r2SCAN+D4 predicts that I substituting for Se in antifluorite Li2Se in Fm-3m (1 in 16) has a substitution energy of 2.51 eV. DFT (PBE) predicts that rhombohedral InGaPAs (11-20) in R3m (8.3 Å thick layer) has a surface energy σ of 0.55 J/m². DFT (PBEsol) predicts that an arsenic substitutional on sulfur (site 2 of 5) in trigonal TiSn2S5Se in P3m1 (substituted fraction x = 1/20) (remark: doubtful: the moment doesn't fit the electron count, so bands are partly filled on this k-mesh) has a net μ_spin per cell of 0.746 μ_B and a highest spin moment of any atom of 0.160 μ_B. hybrid DFT (HSE06) predicts that a sheet of VCrP2Se8 in C2 (2 layers) (remark: doubtful: this k-mesh is coarse for a metal) has an IP of 5.80 eV. PET-OMat-S (machine-learned potential) predicts that hexagonal dimolybdenum nitride (10-10) in P6_3/mmc (5.0 Å thick layer) has a surface energy σ of 2.36 J/m². r2SCAN+D3(BJ) gives trigonal Al3PAs2 (11-20) in P3m1 (4.0 Å thick layer) an IP of 6.07 eV. DFT (PBEsol) gives a neutral tellurium vacancy (site 7 of 7) in monoclinic ordered MoSe0.25Te1.75 in Pm (24-atom cell, chemical potentials of the pure elements) (remark: doubtful: it includes the strain energy of another functional's geometry) a formation enthalpy of 3.12 eV. DFT (LDA) predicts that the (100) surface of Ti2SiGe in C2/m (6.5 Å film) has a vacuum work function of 3.90 eV. DFT (PBE) predicts that a neutral oxygen vacancy (site 2 of 3) in monoclinic ditantalum pentoxide in C2/m (28 atoms per supercell) has a calculated widest DOS gap near the Fermi level EF of 1.948 eV and a calculated highest occupied to lowest unoccupied eigenvalue gap of 1.229 eV. Experiment gives undoped Ta2O5 (phase not stated) a band gap of 3.9 eV. DFT (PBEsol) predicts that trigonal barium metaantimonate in P-31m has a calculated widest DOS gap near the Fermi level EF of 3.017 eV and a calculated highest occupied to lowest unoccupied eigenvalue gap of 3.017 eV. revPBE gives a (010) thin film of Ga2AlP3 (≈12-Å-thick layer, film plane {110} in the underlying cubic frame) an IP of 5.44 eV. DFT (PBE) gives the (001) surface of α-cristobalite SiO2 in P41212 (5.2 Å film) a CBM depth below vacuum of 4.10 eV. As measured, SiO2 (amorphous) has an electron affinity of 0.9 eV (298 K). Buckingham (force field) gives a (100) slab of titanium(IV) oxide(B) in C2/m (17.3 Å thick layer) a surface energy σ of 1.21 J/m². Experimentally, TiO2 (rutile, P42/mnm) has a mean surface energy of 2.2 J/m² (anhydrous surface). PBE+D3(BJ) predicts that a bismuth substitutional on tellurium in trigonal hafnium(IV) telluride in P-3m1 ((0001)-oriented, in-plane biaxial strain of -2%, 1 of 18 sites doped) has a DOS within ~0.4 eV of EF of 0.349 states/eV per atom. rev-vdW-DF2 predicts that a 2D sheet of monoclinic ordered W0.5Mo0.5Te2 in Cm (2L) (remark: doubtful) has a CBM depth below vacuum of 3.78 eV. PET-OMat-S (machine-learned potential) gives cubic Ag2CoSn in F-43m a volume per atom of 17.0 Å³ per atom.